DFT results

Formula & Space group & System & Theory & Remark & Result \\
\hline
full-Heusler Co$_{2}$FeSi & - & platinum-on-cobalt substitution, 1 in 16 & PBEsol+DMFT & - & largest lasting moment of a d shell in the paramagnet 2.532 μB; largest instantaneous moment of a d shell 2.731 μB \\
Au$_{8}$AgIn$_{2}$ & Immm, no. 71 & - & r²SCAN & - & lattice constant a 4.030 Å; lattice constant b 8.629 Å; lattice constant c 12.00 Å \\
NbW2Mo3 & Cmmm & (100) surface, 9.0 Å film & HSE12s+SOC & - & density of states within about 0.2 eV of the Fermi level 0.561 states/eV per atom \\
SnCdSe$_{2}$ (110) surface & P4/mmm, no. 123 & 11.6 Å film & WC & doubtful: it includes the strain energy of another functional's geometry & surface energy 0.3 J/m² \\
cubic zirconium pyrovanadate & Pa-3, no. 205 & tungsten-on-zirconium substitution, 1 in 4 & GGA-PBEsol & doubtful & substitution energy 4.0 eV \\
Sc$_{3}$UCo$_{6}$Ge$_{2}$ & P3m1, no. 156 & - & PBEsol+SOC & - & density of states within about 0.4 eV of the Fermi level 1.104 states/eV per atom; energy of mixing from U2Co3Ge and Sc2Co3Ge in the P63/mmc structure 20.08 meV/atom \\
Sc2Zr3Zn2 & R3m & (11-20) surface, 4.8 Å film & r²SCAN & - & surface energy 1.5 J/m² \\
ScNi$_{6}$Ge$_{4}$ & P-6m2, no. 187 & bismuth-on-germanium substitution (9-fold site), 1 in 12 & r²SCAN & - & substitution energy 2.4 eV \\
ScGa4Al3N8 & Cm & - & HISS & - & calculated widest gap near the Fermi level 5.005 eV; calculated gap between filled and empty levels 5.005 eV \\
Zr$_{5}$Te$_{6}$ & P-3m1, no. 164 & sodium-on-zirconium substitution (site 1 of 4), 1 in 15 & MS1 & doubtful: it includes the strain energy of another functional's geometry & substitution energy 1.5 eV \\
Sc$_{4}$CS$_{3}$ & Cmmm, no. 65 & - & GGA-PBEsol & - & volume 16 Å³ per atom \\
TiS & P63/mmc & (11-20) surface, 4.8 Å film & HSE & - & calculated band gap 0.0 eV \\
YPdSn & P31m & Pt substituting for Pd (next to 6 Sn and 3 Y), 1 in 9 & HSE & - & substitution energy -0.4 eV \\
CaYSeS (11-20) surface & R3m, no. 160 & 9.9 Å film & TM & - & work function 2.5 eV \\
KRuO3 & R-3m & (10-11) surface, 8.9 Å film & HSE & doubtful: it includes the strain energy of another functional's geometry & surface energy 0.2 J/m² \\
CeFe2P2 & I4/mmm & (100) surface, 3.8 Å film & r²SCAN & - & work function 4.6 eV \\